{"formula": "gas-phase reaction AlCl2(StBu) → AlCl2 + StBu", "xc": "PBE0-D3(BJ)", "Al-S internuclear distance to the outgoing ligand in the undissociated reactant [Å]": 2.148, "total Mayer-Wiberg bond order to the leaving ligand": 1.10, "relaxed force constant of the breaking bond [N/m]": 241, "QTAIM charge of the leaving ligand in the reactant [e]": -0.71, "electronic dissociation energy to frozen fragments [kJ mol⁻¹]": 372}
{"formula": "gas-phase reaction AlMeCl2(SMe2) → AlMeCl2 + Me2S", "xc": "PBE0-D3(BJ)", "Al-S internuclear distance to the outgoing ligand in the undissociated reactant [Å]": 2.427, "total Mayer-Wiberg bond order to the leaving ligand": 0.50, "relaxed force constant of the breaking bond [N/m]": 81, "QTAIM charge of the leaving ligand in the reactant [e]": 0.04, "electronic dissociation energy to frozen fragments [kJ mol⁻¹]": 142}